At the DFT (r2SCAN) level, an O atom (bonded to 2 In and 1 Ga at 1.82 to 2.16 Å) in amorphous In-Ga-Zn oxide (In:Ga:Zn = 1:2:1) (defect-free, quenched sample 1) (remark: such values missed their lab check; a learned potential made the glass) shows a nuclear quadrupole coupling constant C_Q of ¹⁷O of 4.65 MHz and an EFG tensor asymmetry of 0.43. At the rev-vdW-DF2//r²SCAN+rVV10 level, InMe3 adsorbed on α-cristobalite SiO2(101) with 4.9 Si-CH3 per nm² (not dissociated, surface concentration 0.61E14 cm-2) (remark: not checked against measurements) shows an E_ads (negative for stable adsorption) of -0.40 eV. At the ωB97M(2)//PBE0-D3(BJ) level, the gas-phase reaction SnH3(SH) → SnH2 + H2S (remark: not checked against measurements) shows a one-step enthalpic barrier at 298 K of 194.6 kJ/mol. At the DFT (r2SCAN) level, interstitial P in zinc blende GeSi (ordered structure, +1 charge state) (remark: rough, as an atom is too loosely held to be harmonic) shows a longitudinal force constant ΦL(P–Si) for the 3 Si atoms nearest to P of 4.1 eV/Å² and a longitudinal force constant ΦL(P–Ge) for the 3 Ge atoms nearest to P of 3.7 eV/Å². At the DFT (r2SCAN) level, migration of the B interstitial in Rh1 Si1 (space group Pnma) (remark: not checked against measurements) shows a diffusion barrier along [100] without ZPE correction of 0.89 eV and a ZPE-corrected diffusion barrier along [100] of 0.89 eV. At the r²SCAN ΔSCF on r²SCAN+rVV10 geometries level, an N atom (in C6H18HfN3; bonded to 2 C and Hf; N-C 1.45 to 1.47 Å, N-Hf 2.07 Å) of the adsorbed product of the step Hf(NMe2)4 → Hf(NMe2)3* + NMe2* on bare rutile TiO2(110) (coverage 0.87 per nm²) (remark: not checked against measurements; the product may have lower forms) shows a N 1s core-electron binding energy shift (ΔCEBE) relative to N coordinated by 2 C and one Hf in the free TDMAH molecule of 0.61 eV, an initial-state contribution to the N 1s core-level shift relative to N bonded to 2 C and Hf in gas-phase Hf(NMe2)4 of 2.01 eV and a screening contribution ΔE_scr to the N 1s XPS shift from N with 2 C and one Hf as nearest neighbours in Hf(NMe2)4 vapour of -1.40 eV. According to DFT (r2SCAN), an O atom (bonded to 3 In and 1 Zn; 3.27 Å from the defect) at interstitial H (charge -1; as a hydroxyl; nearest metals Zn at 2.3 Å, Ga at 2.4 Å, In at 2.6 Å, In at 2.6 Å and In at 2.9 Å) in a-In–Ga–Zn–O with cation ratio In:Ga:Zn = 10:1:1 (remark: not checked against measurements; a learned potential made the glass; it may ionize in a larger cell; metals trap two of the electrons, and in HSE06 such forms are almost never as stable as charge +1; includes a lasting rearrangement of the glass; without the cell's charged background, about 0.2 eV higher per unit of positive charge; with the core hole its sign may differ) has an initial-state O 1s core-level binding energy shift relative to the O average in the defect-free film of -0.30 eV and an initial-state ΔBE(O 1s) vs. the same atom without the defect of -0.34 eV. According to HSE06 on r²SCAN geometries, a Ga atom (bonded to 4 O; 2.50 Å from the defect) at interstitial H (charge +1; as a hydroxyl; nearest metals Ga at 2.4 Å, Ga at 2.5 Å, Ga at 2.5 Å, Ga at 2.7 Å and In at 3.2 Å) in amorphous In-Ga-Zn oxide (In:Ga:Zn = 1:3:2) (remark: such values missed their lab check; a learned potential made the glass) has a C_Q(⁷¹Ga) of -29.1 MHz. At the detailed balance with unit sticking on RPBE//rev-vdW-DF2 level, Al(CH3CH(CH2)CH3)2(CH2CHCH2) adsorbed on Al/Co-terminated CoAl(110) (remark: the same calculation in rev-vdW-DF2 missed its lab check on binding energies; a bond is so stretched that an adsorbate may be little more than its pieces; the program warned about an electronic state; some starts fell apart, so it may be short-lived) shows a base-10 logarithm of the desorption rate constant in s⁻¹ at 200 °C of 9.4, a base-10 logarithm of the desorption rate constant in s⁻¹ at 300 °C of 11.1 and a base-10 logarithm of the desorption rate constant in s⁻¹ at 400 °C of 12.3. At the harmonic transition-state theory on optB88-vdW//rev-vdW-DF2 level, the reaction Al(C2H5)(Cp)* → Al(C2H5)* + (Cp)* on Al/Ni-terminated NiAl(110) (remark: the same calculation in rev-vdW-DF2 missed its lab check on barriers; no saddle was found on the path) shows a log10 of the forward rate constant in s⁻¹ at 200 °C of 9.3, a log10 of the forward rate constant in s⁻¹ at 300 °C of 9.9, a log10 of the forward rate constant in s⁻¹ at 400 °C of 10.4 and a lg(k_rev/s⁻¹) at 300 °C, site-normalised, unit coverages of 11.5. At the HSE06-D3(BJ) level, the band of the bend of NH bonded to two Si (the higher in wavenumber of 2 such; one mode per cell) at the reacting site before the step N-H* + SiMe3Cl → N-SiMe2Cl* + CH4 on β-Si3N4(0001) (NH2: 6.0 nm⁻², NH: 6.0 nm⁻²) (cell area 1.5 nm²) (remark: such values missed their lab check in r2SCAN+rVV10) shows a harmonic frequency ω of 1225 cm-1. At the DFT (PBEsol) level, the band of the torsion of OH2 bonded to Ga (mixed with the torsion of OH bonded to Ga; the 3rd highest in wavenumber of 3 such; one mode per cell) on GaN(0001) with three OH and one H2O per four surface Ga atoms (one adsorbate on each) (cell area 1.0 nm²) (remark: the slab has an unscreened polarization field) shows a harmonic frequency ω of 823 cm-1. According to r²SCAN-D4/SMD//B3LYP-D4, Ga-N bond breaking by H3PO4(aq) in GaN modeled as a GaCl2(H2O)-NH2 cluster (3 additional explicit H₂O, etchant at 1 mol L⁻¹, path starting with binding of the new group at the metal center) (remark: this method missed its lab check; the change with temperature is unreliable; the metal has fewer neighbors than in many solids, so may react far more easily than its film; the metal may hold too few waters; ωB97M-V's barriers on metals are below measured ones) has a log10 of the per-bond transition state theory rate in s⁻¹ at 80 °C in 1 M etchant of 4.5 and a log10 of the per-bond transition state theory rate in s⁻¹ at 160 °C in 1 M etchant of 4.2. According to RPBE + Boltzmann transport, Mg2Rh (space group I4/mmm) (remark: the same calculation in r2SCAN missed its lab check) has a ρph along the a axis at 673 K of 17.8 micro-ohm cm, a phonon-limited electrical resistivity along c at 673 K of 12.9 micro-ohm cm and a ρph,avg at 673 K (average over directions) of 15.8 micro-ohm cm. According to ωB97M-V//ωB97X-D3(BJ), the electron-impact fragmentation of Si(GeH3)F3 gas into the anion SiF3⁻ and the cation GeH3⁺ (remark: not checked against measurements) has a 0 K thermochemical limit for the reaction of 8.77 eV. At the r²SCAN + T-matrix and Boltzmann transport level, P at the Zn position in wurtzite ZnO (q = +3, defect density 1×10²⁰ cm⁻³, without phonon-carrier scattering, orientational average) (remark: this method missed its lab check on dopants that give free carriers) shows a LTC at room temperature with the defect modelled solely by its mass difference ΔM of 44.9 W m⁻¹ K⁻¹. At the ωB97M-V//ωB97X-D3(BJ) level, the gas-phase dissociation Ge(allyl)Me3⁺ → Ge(allyl)Me2 + CH3⁺ (remark: not checked against measurements) shows a ΔE of dissociation at 0 K of 5.20 eV. At the rev-vdW-DF2 level, Rh(CH2CHCH2)(CH2CHCH)/Rh(111) shows a total net Bader charge summed over the adsorbate atoms of -0.11 e, a ΔΦ upon adsorption (1 adsorbate per 1.01 nm²) of -1.03 eV and a maximum harmonic vibrational wavenumber of the adsorbate of 3100 cm-1. According to scalar-relativistic MP2, an isolated neutral K–I atom pair (lowest electronic state found, relative to the separated-atom limit) (remark: not checked against measurements) has an E_int at R = 1.5 Å of 31.06 eV, an E_int at R = 1.6 Å of 22.26 eV, an E_int at R = 1.8 Å of 10.85 eV, an E_int at R = 2 Å of 4.134 eV, an E_int at R = 2.2 Å of 0.269 eV and an E_int at R = 2.4 Å of -1.846 eV. According to LAK on r²SCAN geometries, an O atom (bonded to 1 In and 2 Ga; 3.88 Å from the defect) at an O vacancy (charge +2; the missing O was bonded to 3 In and 1 Ga; nearest metals Ga at 2.1 Å, In at 2.2 Å, In at 2.6 Å, In at 2.6 Å and Ga at 3.3 Å) in amorphous oxide of In and Ga in the atomic ratio 2:1 (remark: such values missed their lab check; a learned potential made the glass) has a nuclear quadrupole coupling constant C_Q of ¹⁷O of 3.88 MHz. At the r²SCAN-D4//ωB97X-D3(BJ) level, dissociative electron attachment to gas-phase Bi(NH2) giving Bi⁻ + NH2 (remark: not checked against measurements) shows a 0 K thermochemical limit for the reaction of 0.84 eV. At the DFT (r2SCAN) level, a defect pair of Mg at the In position and an In vacancy in bixbyite In2O3 (in the lowest-energy configuration along its migration path) (remark: the pair may not be bound; a rival form or path lies close; an unsure charge correction; not checked against measurements) shows a relaxation volume for q = -4, EF at the VBM of 7.0 Å³ and an Ω_rel for q = -4 with EF at the conduction-band minimum of -14.6 Å³. At the RPBE//rev-vdW-DF2 level, side-chain bond scission in cyclo[C(C(CH)(CH3))CCHC(CH3)(O)CHCH]* to form cyclo[C(C(C)(CH3))CCHC(CH3)(O)CHCH]* and H* on Ru(10-11) shows an activation barrier relative to the adsorbed reactant of 0.63 eV. At the B2GP-PLYP-D3(BJ)//ωB97X-D3(BJ) level, gaseous SiHFI2 (name: fluorodiiodosilane) (remark: not checked against measurements) shows an EA_adiab of 1.10 eV and an anion VDE of 2.51 eV.